Simulation summary

r²SCAN+rVV10 gives Ti-doped Mo(110) with 0.25 ML Ti substituted in the surface layer (remark: the added element's arrangement is assumed) a d-band centre of top-layer Mo relative to the Fermi level of -0.05 eV and a d-band centre of top-layer Ti relative to the Fermi level of 1.22 eV.